Simulation summary

Li₅Ni₄GaTi₂O₁₂ (C2, monoclinic)
functional: r²SCAN
mass per unit volume: 4.98 g/cm³
E_hull (compound itself excluded from the hull): 30 meV per atom
cohesive energy: 5.20 eV atom⁻¹

intermetallic Mg₇Ga₃ (P6₃mc, hexagonal)
functional: r2SCAN, for the best-conducting or the mean polarisation
lowest plasmon resonance energy (max-conductivity or avg. polarization): 12.30 eV

strontium hafnium tantalum oxide (Sr₂HfTaO₆) (P2₁/c, monoclinic), (100) slab
functional: r2SCAN+rVV10
work function: 3.00 eV

lead aluminum oxide (PbAl₂O₄) (Ama2, orthorhombic)
functional: r²SCAN
K_0: 74 GPa

ZnAlNOF₆ (C2/m, monoclinic)
functional: r²SCAN
E_f: -2.46 eV atom⁻¹

strontium lead selenide (SrPbSe₂) (I4₁/amd, tetragonal), carriers: both
functional: HSE
hole Fermi surface complexity factor (HSE06): 13.3
assured hole Fermi surface complexity factor (HSE06): 13.3
HSE06 minimum direct VB1–VB2 splitting near the VBM: 0.02 eV
average effective mass of the heavier carrier (HSE06): 0.29 m_0

Cs6Cd6Te11 (Pmc21)
functional: r2SCAN+rVV10
V/N: 40.1 Å³/atom

gallium oxide (GaO) (P4₂/m, tetragonal)
functional: r2SCAN with independent particles and HSE06's gap, at 589 nm
Δn at 589 nm (for hν < direct E_g): 0.015
refractive index at 589 nm (for photon energies below the direct gap): 1.95

β-MnO₂ (P4₂/mnm, tetragonal)
functional: r²SCAN
E_f: -2.01 eV atom⁻¹
measured: formation enthalpy -520 kJ/mol, or -1.796 eV/atom (pyrolusite, 298 K)

Ca2Cu9Zn8 (R-3m)
functional: r²SCAN
mass per unit volume: 7.09 g/cm³
E_hull (compound itself excluded from the hull): 12 meV per atom
cohesive energy: 2.85 eV atom⁻¹
N(E_F): 0.38 per eV per atom

Cu2CdSiS4 (Pmc21), (110) surface
functional: r²SCAN
valence band maximum below the vacuum level: 4.89 eV

NaCaB₄C₄ (I422, tetragonal)
functional: r²SCAN
shear modulus: 71 GPa
Young's modulus: 178 GPa

(011̄2)-oriented Y₃N₂S surface (P3̄m1, trigonal)
functional: r²SCAN
work function: 1.79 eV

(310)-oriented luzonite Ga₃AlAs₄ surface
functional: r²SCAN
remark: perhaps lowered by a distortion
E_surf: 0.98 J/m²

TlInSe2 (R-3m), temperature: 600, bands: hse06, carriers: electrons, doping: 19
functional: strained cells' levels (r2SCAN, without spin-orbit coupling)
electron deformation potential: 1.8 eV

Ti2Nb3Cd5 (Amm2)
functional: r²SCAN
mass per unit volume: 8.01 g/cm³
E_hull (compound itself excluded from the hull): 38 meV per atom
cohesive energy: 3.39 eV atom⁻¹
N(E_F): 0.70 per eV per atom